Simulation summary

[PBEsol] orthorhombic Au₃PS₄ (space group Pmn2₁, #31): volume = 20.9 Å³ per atom